optB88-vdW//rev-vdW-DF2 run on surface reaction PF3* → PF2* + F* on the Si-terminated PtSi(011) surface (axes b < a < c) (remark: not checked against measurements) finished: energy change of the surface reaction, each species adsorbed on its own = -1.25 eV
RPBE//rev-vdW-DF2 run on reaction Mo(Cp)* → Mo(cyclo[CCHCHCHCH])* + H* on Mo(110) (remark: this method puts whole depositions too far uphill) finished: energy change of the surface reaction, each species adsorbed on its own = -0.27 eV
rev-vdW-DF2//r2SCAN+rVV10 run on pristine Ru(0001), reaction [C5H9O2]* + Hf(NMe2)4 → NMe2* + [C5H9O2]Hf(NMe2)3* (Hf(NMe2)4 = tetrakis(dimethylamido)hafnium) at a full inhibitor layer of pivalic acid (bound by tBuCOOH → C5H9O2* + ½ H2; 3.8 per nm²), less one molecule per cell,, cell footprint 1.57 nm² (remark: not checked against measurements; a chelated product may be lower; a product has no bond to the surface, and might desorb) finished: energy of the adsorbed products relative to the separated reactants = -0.42 eV
optB88-vdW//r2SCAN+rVV10 run on H-terminated Si(100)-(2×1), one H per surface dimer atom, reaction Si-H* + MoO2Cl2 → Si-Cl* + MoHO2Cl at a full inhibitor layer of butylphosphonic acid (bound by BuPO3H2 + H* → PC4H10O3* + H2; 5.1 per nm²), less one molecule per cell,, cell footprint 1.18 nm² (remark: not checked against measurements) finished: energy of the adsorbed products relative to the separated reactants = -0.33 eV, reaction energy from the separated reactants to the separated products = 0.91 eV